K4CuAgSbBi [Cm] by PBEsol+U → E_mix (ref. K₄Cu₂SbBi and K₄Ag₂SbBi, both Amm2) 1.671 meV per atom